LC-ωPBE-D3(BJ)/SMD//B3LYP-D4 run on Ge–Si bond cleavage in GeH(SiH3)2-SiH3 (a cluster model of SiGe) by aqueous F⁻ in the presence of NH4⁺, with 3 extra waters treated explicitly, 1 mol L⁻¹ preassembled etchant, direct pathway involving no adduct (remark: this method missed its lab check; the change with temperature is unreliable; ωB97M-V's barriers for Ge and SiGe are far above those from measured etch rates) finished: common logarithm of the transition-state theory (TST) rate per bond per second with 1 molar pre-associated etchant at 80 °C = -16.9
LC-ωPBE-D3(BJ)/SMD//B3LYP-D4 run on the aqueous cleavage of the Si-O bond of SiF-O at a corner of the prism Si6O9, on the edge between its two triangles, whose other corners bear H (a cluster model of SiO2) by F⁻, 3 further explicit waters, etchant at 1 mol/L, associative path (remark: this method missed its lab check; the change with temperature is unreliable) finished: log10 of the per-bond transition state theory rate in s⁻¹ at 80 °C in 1 M etchant = 2.8
ωB97M-V/C-PCM//B3LYP-D4 run on breaking of the Zr-O bond in a cluster model of ZrO2, Zr(OH)3-OZr(OH)3, on reaction with HF2⁻ in the aqueous phase, 1 explicit waters added, 1 mol/L etchant, incoming group attaches to the metal first (remark: this method missed its lab check; the change with temperature is unreliable; the metal has fewer neighbors than in many solids, so may react far more easily than its film; the metal may hold too few waters; with so few waters the barrier may be far off; ωB97M-V's barriers on metals are below measured ones; forms with a further bridge, which can be much lower, were left out) finished: log10 of the per-bond transition state theory rate in s⁻¹ at 80 °C in 1 M etchant = 2.4
LC-ωPBE-D3(BJ)/SMD//B3LYP-D4 run on H3PO4-aided aqueous reaction of water with the SiCN model cluster Si(OH)3-N(CH3)2 that breaks the Si–N bond, 3 additional explicit water molecules, 1 M etchant, associative mechanism (remark: this method missed its lab check; the change with temperature is unreliable; ωB97M-V's Si-N barriers are far below those from measured etch rates) finished: log10 of the per-bond transition state theory rate in s⁻¹ at 80 °C in 1 M etchant = 9.4, log10 of the per-bond transition state theory rate in s⁻¹ at 160 °C in 1 M etchant = 9.6
ωB97M-V/C-PCM//B3LYP-D4 run on H3PO4-aided aqueous reaction of water with the SiCN model cluster SiF3-N(CH3)SiH3 that breaks the Si–N bond, 3 additional explicit water molecules, 1 M etchant, associative mechanism (remark: this method missed its lab check; the change with temperature is unreliable; ωB97M-V's Si-N barriers are far below those from measured etch rates) finished: log10 of the per-bond transition state theory rate in s⁻¹ at 80 °C in 1 M etchant = 4.3, log10 of the per-bond transition state theory rate in s⁻¹ at 160 °C in 1 M etchant = 3.9
LC-ωPBE-D3(BJ)/SMD//B3LYP-D4 run on the aqueous oxidation of the Si-Si bond of Si(SiH3)(OH)2-SiH3 (a cluster model of silicon) by HO2⁻, 2 further explicit waters, etchant at 1 mol/L, multistep oxidation (remark: this method missed its lab check; the change with temperature is unreliable) finished: log10 of the per-bond transition state theory rate in s⁻¹ at 80 °C in 1 M etchant = 5.8
r²SCAN-D4/SMD//B3LYP-D4 run on aqueous cleavage of the Ga-O bond of Ga(OH)2(H2O)-OZn(OH)(H2O)2 (a cluster model of an oxide of In, Ga, Zn or Sn, such as IGZO or ITO) by H2O2 (keeping its O-O bond), pathway with the entering group first bound to the metal, at 1 M etchant with 3 more explicit waters (remark: this method missed its lab check; the change with temperature is unreliable; the metal has fewer neighbors than in many solids, so may react far more easily than its film; the metal may hold too few waters; ωB97M-V's barriers on metals are below measured ones; forms with a further bridge, which can be much lower, were left out) finished: log10 of the per-bond transition state theory rate in s⁻¹ at 80 °C in 1 M etchant = 7.5
PBE0-D3(BJ)/SMD//B3LYP-D4 run on aqueous-phase Si–C scission by F⁻ in the SiF3-CH2CH2SiH3 cluster model of SiC or SiCO, 3 additional explicit water molecules, 1 M etchant, associative mechanism (remark: this method missed its lab check; the change with temperature is unreliable) finished: log10 of the per-bond transition state theory rate in s⁻¹ at 80 °C in 1 M etchant = -7.1
ωB97M-V/C-PCM//B3LYP-D4 run on the aqueous cleavage of the Ge-O bond of Ge(OH)3-OGe(OH)3 (a cluster model of GeO2) by HF2⁻, 2 further explicit waters, etchant at 1 mol/L, associative path (remark: this method missed its lab check; the change with temperature is unreliable) finished: log10 of the per-bond transition state theory rate in s⁻¹ at 80 °C in 1 M etchant = 10.1
PBE0-D3(BJ)/SMD//B3LYP-D4 run on breaking of the Ga-O bond in a cluster model of Ga2O3, Ga(OH)F(H2O)-OGa(OH)2(H2O), by HF with H3O⁺ participation in the aqueous phase, reactants plus 3 explicit H2O, preformed etchant complex conc. 1 M, incoming group attaches to the metal first (remark: this method missed its lab check; the change with temperature is unreliable; the metal has fewer neighbors than in many solids, so may react far more easily than its film; the metal may hold too few waters; ωB97M-V's barriers on metals are below measured ones; forms with a further bridge, which can be much lower, were left out) finished: common logarithm of the transition-state theory (TST) rate per bond per second with 1 molar pre-associated etchant at 80 °C = 8.2
LC-ωPBE-D3(BJ)/SMD//B3LYP-D4 run on aqueous oxidation of the Si-Si bond of Si(OH)-Si at a corner of a ten-atom cage cut from silicon and capped with H, as on a (111) face (a cluster model of silicon) by H2SO5, multi-step oxidation pathway, 3 extra explicit waters, 1 mol L⁻¹ pre-associated etchant (remark: this method missed its lab check; the change with temperature is unreliable) finished: common logarithm of the transition-state theory (TST) rate per bond per second with 1 molar pre-associated etchant at 80 °C = -4.7, common logarithm of the transition-state theory (TST) rate per bond per second with 1 molar pre-associated etchant at 130 °C = -3.7
r²SCAN-D4/SMD//B3LYP-D4 run on cleavage of the Si–O bond in the Ti silicate model cluster Si(OH)3-OTi(OH)3 by aqueous HF, 3 additional explicit water molecules, 1 M etchant, associative mechanism (remark: this method missed its lab check; the change with temperature is unreliable; the metal has fewer neighbors than in many solids, so may react far more easily than its film; the metal may hold too few waters; forms with a further bridge, which can be much lower, were left out) finished: log10 of the per-bond transition state theory rate in s⁻¹ at 80 °C in 1 M etchant = 6.7
ωB97M-V/C-PCM//B3LYP-D4 run on breaking of the Si-Ge bond in a cluster model of SiGe, Si(GeH3)(OH)2-GeH3, on reaction with OH⁻ in the aqueous phase, 4 additional explicit water molecules, 1 M etchant, associative mechanism (remark: this method missed its lab check; the change with temperature is unreliable; ωB97M-V's barriers for Ge and SiGe are far above those from measured etch rates) finished: log10 of the per-bond transition state theory rate in s⁻¹ at 80 °C in 1 M etchant = 5.3
r²SCAN-D4/SMD//B3LYP-D4 run on reaction of water with Si(SiH3)3-Br (a cluster model for silicon previously etched with a halogen) that breaks the Si-Br bond in aqueous solution, model with 6 extra explicit waters, reacting associatively in pure water (remark: this method missed its lab check; the change with temperature is unreliable; rough, as its top isn't a saddle) finished: log10 k (Eyring, per bond, k in s⁻¹, 80 °C, pure water) = 7.5, log10 k (Eyring, per bond, k in s⁻¹, 160 °C, pure water) = 7.0
r²SCAN-D4/SMD//B3LYP-D4 run on the aqueous cleavage of the Si-N bond of Si(SiH3)(NH2)2-NHSiH3 (a cluster model of silicon-rich nitride) by water (helped by H3PO4), 3 further explicit waters, etchant at 1 mol/L, associative path (remark: this method missed its lab check; the change with temperature is unreliable; probably overstates the barrier, as another protonated group would leave first; another of the molecules may react from a side branch more easily; ωB97M-V's Si-N barriers are far below those from measured etch rates) finished: log10 of the per-bond transition state theory rate in s⁻¹ at 80 °C in 1 M etchant = 7.5
r²SCAN-D4/SMD//B3LYP-D4 run on aqueous H2O2 oxidizing the Si-Si bond of the silicon model cluster SiH3-SiH3, one-step oxidation, 1 extra explicit water, 1 M etchant (remark: this method missed its lab check; the change with temperature is unreliable) finished: log10 of the per-bond transition state theory rate in s⁻¹ at 80 °C in 1 M etchant = -5.2
ωB97M-V/C-PCM//B3LYP-D4 run on the aqueous oxidation of the Si-Si bond of Si(SiH3)F2-SiH3 (a cluster model of silicon) by HO2⁻, 6 further explicit waters, etchant at 1 mol/L, multistep oxidation (remark: this method missed its lab check; the change with temperature is unreliable; another of the molecules may react from a side branch more easily) finished: log10 of the per-bond transition state theory rate in s⁻¹ at 80 °C in 1 M etchant = 8.3
PBE0-D3(BJ)/SMD//B3LYP-D4 run on aqueous acid attack by H3O⁺ on cluster-modeled SiO2 (Si(OH)3-OSiH3) with hydrolytic Si-O bond rupture, 6 additional explicit water molecules, 1 M etchant, associative mechanism (remark: this method missed its lab check; the change with temperature is unreliable; probably too high, as the hydronium must stay beside the bond) finished: log10 of the per-bond transition state theory rate in s⁻¹ at 80 °C in 1 M etchant = 0.4, log10 of the per-bond transition state theory rate in s⁻¹ at 160 °C in 1 M etchant = 0.9
PBE0-D3(BJ)/SMD//B3LYP-D4 run on Si-O bond cleavage in SiF3-OSi(OH)3 by H2O(aq) aided by AcOH, with SiF3-OSi(OH)3 as a model cluster for SiO2, 3 additional explicit water molecules, 1 M etchant, associative mechanism (remark: this method missed its lab check; the change with temperature is unreliable; a lower path may exist) finished: log10 of the per-bond transition state theory rate in s⁻¹ at 80 °C in 1 M etchant = 5.5
PBE0-D3(BJ)/SMD//B3LYP-D4 run on aqueous H2O2 with F⁻ oxidizing the Ge-Ge bond of the germanium model cluster GeH2(GeH3)-GeH3, extra explicit H2O: 3, etchant: 1 M and preassociated, oxidation: single-step (remark: this method missed its lab check; another saddle is lower in this method; ωB97M-V's barriers for Ge and SiGe are far above those from measured etch rates) finished: common logarithm of the transition-state theory (TST) rate per bond per second with 1 molar pre-associated etchant at 25 °C = -14.4
r²SCAN-D4/SMD//B3LYP-D4 run on HF2⁻-induced rupture of the Ge–Ge bond in the model germanium cluster Ge(GeH3)3-GeH3 in water with NH4⁺ present, with 3 extra waters treated explicitly, 1 mol L⁻¹ preassembled etchant, direct pathway involving no adduct (remark: this method missed its lab check; the change with temperature is unreliable; ωB97M-V's barriers for Ge and SiGe are far above those from measured etch rates) finished: common logarithm of the transition-state theory (TST) rate per bond per second with 1 molar pre-associated etchant at 80 °C = -13.4
r²SCAN-D4/SMD//B3LYP-D4 run on aqueous Si–Si hydrolysis of the silicon model cluster SiH(SiH3)2–SiH3, in neat water with 2 additional explicit waters, direct route without adduct formation (remark: this method missed its lab check; the change with temperature is unreliable) finished: log10 k (Eyring, per bond, k in s⁻¹, 80 °C, pure water) = -10.0, log10 k (Eyring, per bond, k in s⁻¹, 160 °C, pure water) = -7.2
ωB97M-V/C-PCM//B3LYP-D4 run on aqueous-phase germanium–silicon bond oxidation of Ge(OSiH3)(SiH3)2-SiH3 (a model cluster for SiGe covered by its native oxide) with H2O2 as the oxidant, with 3 extra water molecules treated explicitly, 1 mol L⁻¹ etchant, oxidation via a multistep mechanism (remark: this method missed its lab check; ωB97M-V's barriers for Ge and SiGe are far above those from measured etch rates) finished: log10 of the per-bond transition state theory rate in s⁻¹ at 25 °C in 1 M etchant = -5.2
ωB97M-V/C-PCM//B3LYP-D4 run on the aqueous cleavage of the Y-O bond of YF2(H2O)-OY(OH)2(H2O) (a cluster model of Y2O3) by HF2⁻, 3 further explicit waters, etchant at 1 mol/L, a path on which the metal first binds the new group (remark: this method missed its lab check; the change with temperature is unreliable; another path, with a much lower barrier, may be taken instead; the metal has fewer neighbors than in many solids, so may react far more easily than its film; the metal may hold too few waters; ωB97M-V's barriers on metals are below measured ones; forms with a further bridge, which can be much lower, were left out) finished: log10 of the per-bond transition state theory rate in s⁻¹ at 80 °C in 1 M etchant = 8.4